First-principles data

LaEu2 (R-3m) | r2SCAN+rVV10 | computed Eg 0.00 eV
Mg2Tc(BF4)6 (R-3, no. 148) | HSE06 | computed Eg 4.71 eV